First-principles data

With r2SCAN on r2SCAN+rVV10 geometries, we obtain for an O atom (bonded to C, and to Hf of the surface) of intact adsorbed HCOOH on amorphous HfO2 with 6.7 OH per nm² (coverage 0.84 per nm²) (remark: one small patch, and a learned potential made the glass; at best metastable, as a reacted form is lower) a Bader charge of O (ground state) of -1.24 e.

With harmonic transition-state theory on RPBE//rev-vdW-DF2, we obtain for the reaction MoHOCl2* → MoOCl2* + H* on Mo(110) (remark: only an estimate, as no saddle converged) a log10 of the backward rate constant in s⁻¹ (300 °C, per site at unit coverages) of 9.6.

With ωB97M-V//ωB97X-D3(BJ), we obtain for the gas-phase dissociation MoCl4(PMe3)2⁺ → MoCl4(PMe3) + PMe3⁺ (remark: not checked against measurements) a dissociation energy at 0 K of 1.73 eV.

With RPBE, we obtain for C interstitial at the 53° asymmetric GB (12 -10 -2 3)/(-4 -6 10 13) in hcp Ru (MLIP stability rank 77/123 (rank 1 most stable), solute coverage 0.77 atoms/nm²) (remark: not checked against measurements) a segregation energy from its most stable site in bulk Ru (negative if bound) of -0.07 eV.

With RPBE//rev-vdW-DF2, we obtain for the decomposition of surface-bound CH₂CN to surface-bound CHCN and hydrogen adatom on Cu(111) (remark: not checked against measurements) a reaction energy (each species adsorbed separately) of 0.83 eV.

With ωB97X-D3(BJ), we obtain for gaseous ZnMe(OMe)⁺ (doublet, cation of: methoxo(methyl)zinc) a zero-point energy of 2.026 eV.

With ωB97M-V//ωB97X-D3(BJ), we obtain for the gas-phase dissociation CH2C≡CH → CHCCH + H (parent molecule: propargyl radical) (remark: not checked against measurements) a bond dissociation energy at 0 K of 4.07 eV.

With PW6B95-D3(BJ)//ωB97X-D3(BJ), we obtain for the vapor-phase abstraction reaction of RhH(CO)₄ with hydrogen atoms producing Rh(CO)₄ and H₂ (remark: the same calculation in ωB97M-V missed its lab check on transition metals' reaction enthalpies) a reaction enthalpy at 298 K of -158.2 kJ/mol.

Calculations on PF3 adsorbed on Co(0001) with RPBE//rev-vdW-DF2 (remark: the same calculation in rev-vdW-DF2 missed its lab check) yield an adsorption energy (negative if bound) of -0.85 eV and a formation energy (against HF(g), PH3(g) and H2(g)) of -1.87 eV.

With r2SCAN+rVV10//rev-vdW-DF2, we obtain for MoBr2 (Cmce) (remark: not checked against measurements) a harmonic free energy of formation at 200 °C (from solid Mo and Br2 gas at 1 bar) of -0.705 eV/atom, a harmonic free energy of formation at 300 °C (from solid Mo and Br2 gas at 1 bar) of -0.650 eV/atom and a harmonic free energy of formation at 400 °C (from solid Mo and Br2 gas at 1 bar) of -0.596 eV/atom.

Calculations on the reaction O-H* + SiMe3(NMe2) → O-SiMe3* + HNMe2 (first ligand exchange) on hydroxylated (001) surface of anatase TiO₂, bearing 4.7 terminal OH groups per square nanometre (1.28 nm² surface cell) with r2SCAN+rVV10 (remark: not checked against measurements) yield a reaction energy (from the separated reactants to the separated products) of -1.07 eV, a reaction energy (from the separated reactants to the adsorbed products, before desorption) of -1.47 eV and a desorption energy of the gaseous product of 0.40 eV.

With r2SCAN+rVV10, we obtain for a free-standing (010) slab of antipolar orthorhombic (Pbca) Hf₀.₅Zr₀.₅O₂ with 8 cation layers (Miller indices referred to a 10.0 × 5.2 × 5.1 Å cell, alternating Hf and Zr planes, clean surface) (remark: this method missed its lab check) a change from the bulk in the spacing between cation layers 7 and 8 (counted from the face with the higher vacuum level) of -2.5 %.

With r2SCAN on r2SCAN+rVV10 geometries, we obtain for the 10-cation-layer free-standing (11-20) slab of hexagonal wurtzite AlN (P63mc) (with 1 adsorbed NH₃ per face in a 27 Å² surface unit cell) (remark: not checked against measurements; sensitive to the arrangement of H) a magnitude of the difference between its faces' vacuum levels of 0.00 eV.

With PBE0-D3(BJ)//ωB97X-D3(BJ), we obtain for the gas-phase dissociative electron attachment e⁻ + CHCl=CHCl → CHClCH + Cl⁻ (parent molecule: (Z)-1,2-dichloroethylene) (remark: not checked against measurements) a thermochemical threshold energy at 0 K of 0.51 eV.

With hybrid DFT (HSE06), we obtain for interstitial O in amorphous Ga-Zn oxide (Ga:Zn = 5:1) (at a site where it rests at charge 0 as a peroxide ion, with O bonded to Zn at 2.05 Å, Ga at 2.11 Å, Ga at 2.34 Å, and O bonded to Ga at 1.83 Å, Fermi level at the conduction band minimum, against ½O2) (remark: a learned potential made the glass; not checked against measurements, and a related check on crystals missed; one site in one model) a formation energy (charge 0) of 1.14 eV and a formation energy (charge -2) of -2.07 eV.

Calculations on one impact of a neutral 15 eV He atom on clean W(100) (θ = 0° from the surface normal, impact parameter b = 1.87 Å (W, top layer) and 0.60 Å (W, depth 1.5 Å), T_slab = 0 K, depth = 0 at the topmost host atom, negative above) with r2SCAN molecular dynamics (remark: one trajectory, not a mean) yield a gain in potential energy (at 89.5 fs) of 0.69 eV.

With PBEsol ΔSCF on r2SCAN+rVV10 geometries, we obtain for a Te atom (bonded to 2 C) of gaseous bis(tert-butyl)tellurium (Te(tBu)2) (isolated molecular species) (remark: its lab check passed, but lacked some of these elements; its calibration, in a metal, may not carry over) a core-level Te 3d5/2 binding energy (from the vacuum level, calibrated to one measured line) of 578.60 eV.

Calculations on surface decomposition of SiH₂I₂* to SiH₂I* + I* on the Si termination of tetragonal-phase MoSi₂(112) with RPBE//rev-vdW-DF2 (remark: not checked against measurements) yield a reaction energy (each species adsorbed separately) of -1.36 eV.

Calculations on an O atom (bonded to 3 In and 1 Ga at 2.08 to 2.14 Å) in amorphous In-Ga-O with In:Ga = 3:1 (pristine, quenched model 2) with LAK on r2SCAN geometries (remark: such values missed their lab check; a learned potential made the glass) yield a quadrupole coupling C_Q of ¹⁷O of -2.01 MHz.

Calculations on an W(100) substrate with a pseudomorphic Os coating with r2SCAN+rVV10 (remark: this method missed its lab check on wetting; the slab's magnetism may be an artefact) yield an energy per atom to add monolayer 1 from the unstrained bulk metal (negative if it wets) of -0.55 eV, an energy per atom to add monolayer 2 from the unstrained bulk metal of 1.27 eV, an energy per atom to add monolayer 3 from the unstrained bulk metal of 0.78 eV, a change in surface energy from the first monolayer, against the bulk metal of -0.88 J/m², a binding energy per atom of the first monolayer against free atoms (positive if bound) of 9.11 eV and an energy per atom to bury the first monolayer under the substrate's top layer of 0.98 eV.

With r2SCAN+rVV10, we obtain for wurtzite-type GaN with lutetium substituted on 8.33% of the cation sites ((0001) layer biaxially strained by +2%, one Ga₄₄Lu₄N₄₈ quasirandom cell, no configurational averaging) a mean Bader charge of Ga of 1.65 e, a mean Bader charge of Lu of 1.98 e and a mean Bader charge of N of -1.68 e.

With hybrid DFT (HSE06), we obtain for Al on Si's site next to In on Si's site in diamond cubic Si (Fd-3m) (charge -1, spin 1/2, about C3v symmetry, nucleus: In with 3 Si at 2.52 Å and 1 Al at 2.71 Å, part of the defect, 2.71 Å from the atom with the most spin) (remark: the isotropic part lacks core polarization) a principal ¹¹⁵In hyperfine value (smallest in size) of -84.5 MHz, a principal ¹¹⁵In hyperfine value (middle in size) of -84.5 MHz and a principal ¹¹⁵In hyperfine value (largest in size) of 347 MHz.

With LAK on r2SCAN geometries, we obtain for an O atom (bonded to 3 In and 1 Ga; 3.53 Å from the defect) at an O vacancy (charge 0; the missing O was bonded to 1 In, 1 Ga and 1 Zn; nearest metals Zn at 1.3 Å, Ga at 2.0 Å, In at 2.4 Å, Ga at 3.2 Å and Ga at 3.5 Å) in a-InGaZnO₄ cooled at a rate of 270 × 10¹² K/s (remark: such values missed their lab check; a learned potential made the glass) a quadrupole coupling C_Q of ¹⁷O of 2.75 MHz.

Calculations on Ru migration by the vacancy mechanism in Zr (P63/mmc) (on Zr's site, paired with a vacancy of Zr) with DFT (r2SCAN) (remark: this method missed its lab check on differences between solutes) yield an activation energy of diffusion with equilibrium vacancies of 2.94 eV and an activation energy of diffusion at a fixed vacancy concentration of 0.65 eV.

Calculations on a perovskite cell of 8 SrHfO₃ units with co-substitution of 1 Sr by La and 1 O by N (most stable configuration found, stress-free, Pm symmetry, pseudocubic setting (a ≤ b ≤ c)) with r2SCAN+rVV10 (remark: this method missed its lab check) yield a soft-mode frequency along a of 216 cm-1, a soft-mode frequency along b of 216 cm-1, a soft-mode frequency along c of 133 cm-1, a soft-mode share of the ionic permittivity along a of 0.17, a soft-mode share of the ionic permittivity along b of 0.16 and a soft-mode share of the ionic permittivity along c of 0.19.

With DFT (r2SCAN), we obtain for one excess H2O in molecular or dissociated (2 OH) form in a-InGaZnO (In/Ga/Zn = 10/1/1) (at a site beside a void where it rests at charge 0 as two hydroxyls, with O bonded to In at 2.12 Å, In at 2.14 Å, and O bonded to In at 2.12 Å, In at 2.18 Å, Fermi level at the conduction band minimum, against water vapour) (remark: a learned potential made the glass; not checked against measurements, and a related check on crystals missed; without dispersion; one site in one model) a formation energy (charge 0) of -1.60 eV.

With rev-vdW-DF2, we obtain for the formation of CH₃CH(CH₃)CH₃* and Ir(CO)₃* from Ir(CH₃CH(CH₂)CH₃)(CO)₃* and H* on the Al/Ir-terminated (110) facet of IrAl (remark: this method puts whole depositions too far uphill) a reaction energy (each species adsorbed separately) of -0.19 eV.

With r2SCAN (VASP), we obtain for NiAs-type CuSn (P63/mmc) (remark: not checked against measurements) a Fermi surface area summed over both spins of 32.7 Å⁻², a mean Fermi velocity of 12.7 ×10⁵ m/s and a density of states at the Fermi level of 0.308 states/(eV atom).

Calculations on an O atom (bonded to 3 In and 1 Zn; 2.91 Å from the defect) at interstitial H (charge +1; as a hydroxyl; nearest metals In at 2.5 Å, In at 2.5 Å, In at 3.0 Å, In at 3.0 Å and In at 3.0 Å) in amorphous In-Ga-Zn oxide (In:Ga:Zn = 5:1:3) with DFT (r2SCAN) (remark: such values missed their lab check; a learned potential made the glass) yield a quadrupole coupling C_Q of ¹⁷O of 2.72 MHz and a field-gradient asymmetry η of 0.70.

With detailed balance with unit sticking on optB88-vdW//rev-vdW-DF2, we obtain for cyclo[CH2CH2CH2CH2CH2] adsorbed on Si-terminated C49-TiSi2(021) (axes a < c < b) (remark: the same calculation in rev-vdW-DF2 missed its lab check on binding energies) a log10 of the desorption rate constant in s⁻¹ (200 °C) of 11.0, a log10 of the desorption rate constant in s⁻¹ (300 °C) of 11.7 and a log10 of the desorption rate constant in s⁻¹ (400 °C) of 12.2.

Calculations on an ordered monolayer of the amine C12H27N (R-NH2 → RNH2*, R = dodecyl) on clean TiN(100) surface with BEEF-vdW on rev-vdW-DF2 geometries (remark: not checked against measurements; a small difference, which magnifies errors) yield a reaction energy per added molecule (on going from 3.20 to 3.74 per nm², negative if favourable) of 0.9 eV and a reaction energy per added molecule (on going from 3.74 to 4.48 per nm², negative if favourable) of -3.0 eV.

Calculations on an In atom (bonded to 5 O; 3.88 Å from the defect) at an O vacancy holding two H (charge +2; as one H on metal and a hydroxyl; the missing O was bonded to 3 In and 1 Zn; nearest metals In at 2.0 Å, Zn at 2.1 Å, In at 2.3 Å, In at 2.7 Å and Ga at 3.1 Å) in amorphous In-Ga-Zn oxide (In:Ga:Zn = 4:2:3) with DFT (r2SCAN) (remark: not checked against measurements; a learned potential made the glass; without the cell's charged background, about 0.2 eV higher per unit of positive charge; with the core hole its sign may differ) yield an initial-state In 1s binding-energy shift (relative to its element's mean in the defect-free film) of 0.11 eV and an initial-state In 1s binding-energy shift (relative to the same atom without the defect) of -0.22 eV.